Formula & Space group & Theory & Result \\
\hline
Cu$_2$Bi$_2$O$_2$TeS & P4mm & r2SCAN & abs(C$_Q$) for S 3.91 MHz; max. NQR freq. (S) 1.95 MHz \\
BiZnTi$_6$ & P$\bar{6}$m2 & r2SCAN & abs(C$_Q$) for Bi 48.3 MHz; max. NQR freq. (Bi) 8.06 MHz \\
AlNaK$_2$P$_2$ & Ibam & r2SCAN+rVV10 & abs(C$_Q$) for Na 3.02 MHz; max. NQR freq. (Na) 1.66 MHz; V$_{zz}$(Al) -0.094 ×10²¹ V/m²; EFG asymmetry parameter η at the Al site 0.57; abs(C$_Q$) for Al 0.332 MHz; max. NQR freq. (Al) 0.094 MHz \\
AlTi$_3$O & Cmcm & r2SCAN & abs(C$_Q$) for O 0.735 MHz; max. NQR freq. (O) 0.220 MHz \\
Al$_2$Th$_2$C$_3$ & Pnnm & r2SCAN & abs(C$_Q$) for Al 4.17 MHz; max. NQR freq. (Al) 1.24 MHz \\
BiCa & C2/m & r2SCAN+rVV10 & abs(C$_Q$) for Bi 966 MHz; max. NQR freq. (Bi) 161 MHz \\
PdNi$_3$CaB & P6/mmm & r2SCAN & abs(C$_Q$) for Pd 85.3 MHz; max. NQR freq. (Pd) 25.6 MHz; V$_{zz}$(B) -0.57 ×10²¹ V/m²; EFG asymmetry parameter η at the B site 0.00; abs(C$_Q$) for B 0.558 MHz; max. NQR freq. (B) 0.279 MHz \\
ZnIrTa & Cmcm & r2SCAN & abs(C$_Q$) for Zn 26.6 MHz; max. NQR freq. (Zn) 7.98 MHz \\